DFT results

[HSEsol] tetragonal Pb₄GeSe₅ (space group I4), (1 0 0) facet, 9.5 Å slab: electron affinity = 3.38 eV
[HSE03] monoclinic VPtSe₃Te (space group Pm): calculated band gap = 0.00 eV
[PBEsol] rhombohedral ReAgF₆ (space group R-3), neutral Fᵢ, 32-atom supercell, referenced to the pure elements: defect formation energy = -2.26 eV
[WC] rhombohedral InAl₄P₃Sb₂ (space group R3m): mean electron mass = 0.37 m_e
[HSE06] monoclinic Zn₂Si₂PAs₃ (space group C2), S(P), 1 of 4 replaced: substitution energy = 0.99 eV
[HSE12] orthorhombic Ag₅Cu (space group Amm2), (0 1 0) facet, 4.2 Å slab: work function = 4.16 eV
[mBEEF] orthorhombic Sc₂WBiO₈ (space group Cmmm), neutral Bi(Sc), 24-site supercell: density of states within about 0.4 eV of the Fermi level = 0.051 states/eV per atom
[r2SCAN] orthorhombic Al₄PAs₃ (space group Pmn2₁), Zn(Al) (site 3 of 4), 1 of 16 replaced: lattice constant a = 3.978 Å, lattice constant b = 15.88 Å, lattice constant c = 5.637 Å, mean distance from the doped site to its 4 nearest neighbours = 2.411 Å, change in volume per atom = -0.091 %
[rMS-RPBEl] cubic MgPdAuZn (space group F-43m), (1 1 0) facet, 11.1 Å slab: calculated band gap = 0.00 eV
[rVV10] monoclinic Pb₃SnS₄ (space group Pm), neutral Snᵢ, 32-site supercell: calculated widest gap near the Fermi level = 0.286 eV, calculated gap between filled and empty levels = 0.000 eV
[BEEF-vdW] orthorhombic Mn₂Fe₂PdNi₅ (space group Pmmm): volume = 12.3 Å³/atom
[PBEsol] trigonal Pt₂NiTe₆ (space group P-31m): volume = 23.6 Å³/atom
[r2SCAN] wurtzstannite Cu₂ZnSnS₄, Hg(Zn), 1 of 4 replaced: calculated widest gap near the Fermi level = 0.303 eV, calculated gap between filled and empty levels = 0.303 eV
[PBEsol] tetragonal PdAu₆ (space group P4/mmm), Cd(Au) (10-fold site), 1 of 24 replaced: density of states within about 0.4 eV of the Fermi level = 0.304 states/eV per atom
[LDA] monoclinic Hf₂VS₄Te₂ (space group C2/m) (remark: doubtful): density of states within about 0.2 eV of the Fermi level = 0.565 states/eV per atom
[r2SCAN] ScInTe3 (space group Cc), As substituting for Te (next to 1 In and 2 Sc), 1 in 18 (remark: doubtful: it includes the strain energy of another functional's geometry): substitution energy = 1.48 eV
[PBEsol] rhombohedral Au₆CuSn₁₂ (space group R-3), (10-11) facet, 7.7 Å slab: surface energy = 0.63 J/m2
[HSEsol] tetragonal YTaO₄ (space group I4₁md), (1 1 0) facet, 12.2 Å slab: electron affinity = 3.09 eV
[HSEsol] tetragonal Zr₂TiSi₂ (space group P4/mbm), vanadium on the Ti site, 1 of 6 replaced: density of states within about 0.4 eV of the Fermi level = 0.610 states/eV per atom
[rVV10] 3R-TaSe₂, Bi(Ta), Bi doping level: 25%: density of states within about 0.4 eV of the Fermi level = 0.411 states/eV per atom
[SOGGA] hexagonal Y₂AuCuSi₂ (space group P-6m2), (11-20) facet, 6.3 Å slab: density of states within about 0.2 eV of the Fermi level = 0.726 states/eV per atom
[HSE06+D3(BJ)] orthorhombic SbAsTe₃ (space group Pnma), Bi(Te) (next to 1 As and 2 Sb), 1 of 24 replaced (remark: doubtful: it includes the strain energy of another functional's geometry): substitution energy = 0.66 eV
[PBEsol] orthorhombic ScTi₂Sb (space group Cmcm), (0 0 1) facet, 8.0 Å slab: surface energy = 1.77 J/m2
[PBEsol] orthorhombic Y₆Au₅Sn (space group Cmmm), (0 1 0) facet, 7.6 Å slab: surface energy = 1.08 J/m2
[r2SCAN] Nb2CuC (space group P63/mmc), (11-20) surface, 7.8 Å film: surface energy = 2.19 J/m2
[r²SCAN+SOC] tetragonal LaYBC₂ (space group I4mm), (1 0 0) facet, 9.4 Å slab: density of states within about 0.2 eV of the Fermi level = 0.469 states/eV per atom
[HSE06] FeZrF6 (space group Fm-3m), neutral F vacancy, 32-atom cell: net spin moment of the cell = 15 μB, largest spin moment on one atom = 3.753 μB
[r²SCAN+D3(BJ)+SOC] cubic MgHfPtZn (space group F-43m), (1 1 0) facet, 4.5 Å slab: density of states within about 0.2 eV of the Fermi level = 0.660 states/eV per atom
[r²SCAN-L] monoclinic Y₅ScP₂As₃Sb (space group Cm) (remark: doubtful: it includes the strain energy of another functional's geometry): energy of mixing from Sc6P2As3Sb and Y6P2As3Sb in the C2/m structure = 23.76 meV/atom
[r2SCAN] monoclinic In₅P₂As₃ (space group C2), (1 0 0) facet, 4.7 Å slab: electron affinity = 4.37 eV
[SCAN+rVV10] tetragonal CrGa₃ (space group P4₂/mnm), neutral v(Ga) (2-fold site), 32-site supercell (remark: doubtful): calculated gap between filled and empty levels = 0.000 eV
[PBEsol+DMFT] tetragonal Ni₅PdFe₂ (space group I4/mmm): largest lasting moment of a d shell in the paramagnet = 2.640 μB, largest instantaneous moment of a d shell = 2.828 μB